According to r2SCAN meta-GGA, CoSbS [Pbca] has a temperature derivative of the valence band maximum energy at 300 K without thermal expansion of 0.15 meV/K, a fixed-lattice zero-point renormalisation of the valence band edge of 28 meV and a fixed-lattice ΔE_VBM(300 K) of 56 meV. According to HSE06 + SOC, mobile holes (h⁺) in monoclinic K2ZnBr4 (potassium tetrabromozincate) [P21] has a 600 K Seebeck coefficient when doped to 1e+18 carriers per cubic centimeter of 682 μV K⁻¹, a 600 K Seebeck coefficient when doped to 1e+19 carriers per cubic centimeter of 484 μV K⁻¹, a 600 K Seebeck coefficient when doped to 1e+20 carriers per cubic centimeter of 290 μV K⁻¹ and a 600 K Seebeck coefficient when doped to 1e+21 carriers per cubic centimeter of 119 μV K⁻¹. According to r²SCAN+rVV10, monoclinic Zn(HSeO3)2·2H2O [P21/c] (remark: without LO-TO splitting) has a highest phonon wavenumber at q = 0 (without LO–TO splitting) of 3539 cm^-1. According to r²SCAN + SOC, low-temperature monoclinic barium bismuthate [P21/c] (remark: The undoped crystal's own electrons and holes change the coefficient by 10 μV/K or more up to 10¹⁸ per cm³ at 300 K, up to 10²⁰ at 600 K and up to 10²⁰ at 900 K, and the second set's often at heavier doping and lower temperature too. Those values, of which some even have their sign reversed, hang on the gap, and on giving electrons and holes the same relaxation time. r2SCAN usually makes a gap too narrow. HSE06 gives these bands a gap of 0.60 eV) has a Seebeck coefficient S (undoped, DOS scattering, 300 K) of -366 μV K⁻¹, a Seebeck coefficient S (undoped, DOS scattering, 600 K) of -203 μV K⁻¹ and a Seebeck coefficient S (undoped, DOS scattering, 900 K) of -151 μV K⁻¹. According to r²SCAN+rVV10 and r²SCAN, ramanite-(Rb) (RbB5O6(OH)4·2H2O) (remark: signs depend on the cell's orientation) has a piezoelectric coefficient e15 of -0.01 C m⁻², a piezoelectric coefficient e24 of -0.10 C m⁻², a piezoelectric coefficient e31 of 0.01 C m⁻², a piezoelectric coefficient e32 of -0.04 C m⁻² and a piezoelectric coefficient e33 of 0.10 C m⁻². At the r²SCAN+rVV10 and r²SCAN level, monoclinic ordered BaTe0.5Se2.5 [Cm] shows a single-crystal elastic constant C44 of 26.1 GPa, a single-crystal elastic constant C55 of 25.5 GPa, a single-crystal elastic constant C66 of 22.9 GPa, a single-crystal elastic constant C15 of -1.6 GPa, a single-crystal elastic constant C25 of -10.5 GPa and a single-crystal elastic constant C35 of -3.0 GPa. At the r²SCAN + SOC level, tetragonal Ba2ZrSe2S2 [I4/mmm] (remark: The undoped crystal's own electrons and holes change the coefficient by 10 μV/K or more up to 10¹⁸ per cm³ at 600 K and up to 10¹⁹ at 900 K, and the second set's often at heavier doping and lower temperature too. Those values, of which some even have their sign reversed, hang on the gap, and on giving electrons and holes the same relaxation time. r2SCAN usually makes a gap too narrow. HSE06 gives these bands a gap of 1.03 eV) shows an undoped electrical conductivity over relaxation time along the a axis at 300 K of 1.2e-05 ×10¹⁸ per Ω m s, an undoped electrical conductivity over relaxation time along the a axis at 600 K of 0.022 ×10¹⁸ per Ω m s, an undoped electrical conductivity over relaxation time along the a axis at 900 K of 0.36 ×10¹⁸ per Ω m s, an undoped electrical conductivity over relaxation time along the c axis at 300 K of 5.5e-06 ×10¹⁸ per Ω m s, an undoped electrical conductivity over relaxation time along the c axis at 600 K of 0.0067 ×10¹⁸ per Ω m s and an undoped electrical conductivity over relaxation time along the c axis at 900 K of 0.077 ×10¹⁸ per Ω m s. At the r2SCAN meta-GGA level, orthorhombic Ca(N3)2 (calcium azide) [Fddd] shows a Fröhlich α (electrons) of 3.42, an electron polaron binding energy Ep of 160 meV, a polaron mass for electrons of 1.9 m₀ and an average longitudinal optical (LO) phonon energy of 45 meV. At the r²SCAN+U level, monoclinic barium manganese gallium fluoride BaMnGaF7 [C2/c] shows a maximum phonon frequency of 563 cm^-1, a zone-center wavenumber νLO of the highest longitudinal mode of 563 cm^-1, an average phonon frequency of 255 cm^-1, a Debye temp. (from avg. phonon frequency) of 490 K, a widest phononic band gap of 30 cm^-1 and a vibrational energy at 0 K of 47.5 meV/atom. According to r2SCAN meta-GGA, YO(OH) [P21/m] has an ε∞ of 3.48, an index of refraction (n) of 1.87, an optical birefringence of 0.069, a reflectivity below the band gap of 0.091, an electronic contribution to the polarizability of 4.77 Å³ per formula unit and a maximum polar-mode LO frequency ωLO of 3813 cm^-1. Experimentally, it has a size of the birefringence of 0.01 (at 589 nm). According to r²SCAN + SOC, electrons in Al4C2SeS [I-4] has a 300 K Seebeck coefficient when doped to 1e+18 carriers per cubic centimeter of -353 μV K⁻¹, a 300 K Seebeck coefficient when doped to 1e+19 carriers per cubic centimeter of -169 μV K⁻¹ and a 300 K Seebeck coefficient when doped to 1e+20 carriers per cubic centimeter of -61 μV K⁻¹. At the r2SCAN meta-GGA level, monoclinic strontium silver zirconium sulfide Sr2Ag2ZrS5 [C2/m] shows a √⟨u_a²⟩ of Zr at 298 K of 0.112 Å, an rms displacement of Zr along the b axis at 298 K of 0.115 Å, an rms vibrational amplitude of zirconium in the c direction at 298 K of 0.096 Å, a √⟨u_a²⟩ of S at 298 K of 0.115 Å, an rms displacement of S along the b axis at 298 K of 0.098 Å and an rms vibrational amplitude of sulfur in the c direction at 298 K of 0.114 Å.